{"formula": "dried non-crystalline SiO₂ with strained, surface-exposed Si and free OH at an areal density of 1.4 nm⁻²", "case": "surface Si atom (bonded to 4 O, and to N of the adsorbate; 1.4 Å below the adsorbate-free surface's top heavy atom) beside intact adsorbed HfCp(NMe2)3, coverage 0.69 × 10¹⁴ cm⁻²", "xc": "r2SCAN+rVV10", "remark": "one small patch, and a learned potential made the glass; the surface is metastable, as it has a lower form; partly dissociated, with a bond stretched by over 18%", "shortest bond length Si-O [Å]": 1.68, "longest bond length Si-O [Å]": 1.99, "bond length Si-N (to the adsorbate) [Å]": 1.84}